When parallel-stacked bilayer MoSi2N4 (AbBcBbA BcCaCcB) (biaxial strain of -2%, stacking sequence read from the bottom up, capital letters denote anions) is calculated with r2SCAN+rVV10 (remark: not checked against measurements), the valence band maximum at the Γ point with respect to the top-surface vacuum level is -5.621 eV, the layer-resolved VBM weight (layer 1, numbered bottom to top) is 86 %, the layer-resolved VBM weight (layer 2, numbered bottom to top) is 14 %, the K-point conduction-band minimum (CBM) measured from the upper-surface vacuum level is -3.309 eV, the layer-resolved CBM weight (layer 1, numbered bottom to top) is 0.00 % and the layer-resolved CBM weight (layer 2, numbered bottom to top) is 100 %.
We ran r2SCAN on r2SCAN+rVV10 geometries on a surface Si atom (bonded to 3 N, and to C of the adsorbate; 0.3 Å below the adsorbate-free surface's top heavy atom) beside reacted Pt(MeCp)Me3 (split into C9H15Pt (on N and Si) and H (on N)) on bare (0001) β-Si3N4 (areal coverage of 0.67 per square nanometer) (remark: the surface is metastable, as it has a lower form; other products may be lower) and found that its ground-state Bader charge of Si is 3.01 e and its final-state Bader charge of Si, including the core-hole charge is 2.72 e.
We ran rev-vdW-DF2 on Al(CH3)3 adsorbed on the (211) face of rhodium with an existing adlayer of 1.7 acac/nm² (1.78 nm² cell, acac: acetylacetonate) (remark: an adsorbed state may be short-lived; it may split as it lands) and found that its shortest Al-Rh distance (adsorbate Al, surface Rh) is 2.43 angstrom, its shortest C-Rh distance (adsorbate C, surface Rh) is 2.13 angstrom and its longest Al-C bond length in the adsorbate is 2.42 angstrom.
We ran CCSD(T)//ωB97X-D3(BJ) on the gas-phase dissociative ionization e⁻ + CF3CHFCF3 → CF3CHF + CF3⁺ + 2 e⁻ (parent molecule: 1,1,1,2,3,3,3-heptafluoropropane) and found that its reaction threshold energy from thermochemistry at 0 K is 13.05 eV.